Calculated properties

## gas-phase dissociative electron attachment e⁻ + SnH2(OMe)2 → SnH2(OMe)⁻ + OCH3
B2GP-PLYP-D3(BJ)//ωB97X-D3(BJ) results
remark: not checked against measurements
thermochemical threshold at 0 K: 1.22 eV